cubic MgTaRh₂ [Fm3̄m, No. 225]; r²SCAN; mean density of states in a window of roughly ±0.2 eV centred on E_F: 0.716 states/eV per atom; average Fermi velocity: 3.313 10⁵ m/s; unscreened plasma energy averaged over polarisation directions: 4.001 eV; product of resistivity and electron mean free path, averaged over directions: 11.88 10⁻¹⁶ Ω m²
tetragonal K₂CdSiTe₄ [I4̄2m, No. 121]; r2SCAN+D4; mean high-frequency relative permittivity: 6.024; polarization-averaged long-wavelength refractive index: 2.454
orthorhombic In₆PSb₅ [C222, No. 21]; optPBE-vdW (remark: without LO-TO splitting); highest phonon wavenumber at q = 0 (without LO–TO splitting): 265 1/cm
tetragonal YCuNiB₂C [I4̄m2, No. 119]; PBEsol (remark: without LO-TO splitting); highest phonon wavenumber at q = 0 (without LO–TO splitting): 1349 1/cm
orthorhombic CaPbHf₂O₆ [Imm2, No. 44]; DD-r2SCANH; theoretical direct gap E_g,dir: 5.325 eV
NaHgBiBr3Cl3 [P1]; PBEsol; static dielectric constant κ: 11.0
orthorhombic YIn₂AlN₄ [Cmmm, No. 65]; r²SCAN; conduction-band effective mass: 0.14 m₀
trigonal In₂GaN₂As [P3m1, No. 156], under +3% shear between [11̄00] and [112̄0]; HSE06; mean density of states in a window of roughly ±0.2 eV centred on E_F: 0.055 states/eV per atom; strain-induced change in total energy: 2.477 meV atom⁻¹; tangential stress: 1.510 GPa
ScI3 [R-3], -1.5% biaxial strain in the (0001) plane; rVV10; strain-induced change in total energy: 2.447 meV atom⁻¹; mean in-plane normal stress in the tension-positive convention: -0.717 GPa
monoclinic InMoO₄F [C2/m, No. 12], +1.5% strain applied along the [001] axis; r²SCAN (remark: without LO-TO splitting); highest phonon wavenumber at q = 0 (without LO–TO splitting): 993 1/cm
Zr3S2Se4 [P-3m1], +2% biaxial strain in the (0001) plane; r2SCAN+D3(BJ); volume per atom: 25.3 Å^3/atom
YZnGa5 [P4/mmm]; r2SCAN+SOC; mean density of states in a window of roughly ±0.2 eV centred on E_F: 0.289 states/eV per atom
Sn5MgS4Te2 [P3m1], on the lattice of Cd5MgS4Te2; LDA; mean density of states in a window of roughly ±0.4 eV centred on E_F: 0.352 states/eV per atom
tetragonal LaZn₂Al₂ [P4/mmm, No. 123]; HSE06; enthalpy of formation: -0.46 eV/atom
rhombohedral YNbN₂ [R3̄m, No. 166]; optB88-vdW; mean density of states in a window of roughly ±0.2 eV centred on E_F: 0.386 states/eV per atom; average Fermi velocity: 5.138 10⁵ m/s
Mg2BeHgTe4 [P-42m]; PBEsol; polycrystalline longitudinal sound velocity: 3.490 km s⁻¹; aggregate shear-wave velocity V_S: 1.754 km s⁻¹; θ_D from the mean sound velocity: 187.6 K